DFT results

The Ta(Ti) defect in titanium disilicide in #15 (1 in 10) was studied in r²SCAN+SOC, where its density of states within about 0.4 eV of the Fermi level equals 0.284 states/eV per atom.
Within r²SCAN+D3(BJ), the P(S) defect (site 1 of 3) in PdNb2S6 in #12 (1 in 18) is found to have a density of states within about 0.4 eV of the Fermi level of 0.162 states/eV per atom.
PdRh2PtAg2 in #12 was studied in HSE06, where its density of states within about 0.4 eV of the Fermi level equals 0.743 states/eV per atom and its energy of mixing from RhPtAg and PdRhAg in the P2/m structure equals -8.613 meV/atom.
Within r²SCAN+SOC, the Hg(Zn) defect in ZnSn2 in #225 (1 in 8) (remark: doubtful) is found to have a density of states within about 0.4 eV of the Fermi level of 0.321 states/eV per atom.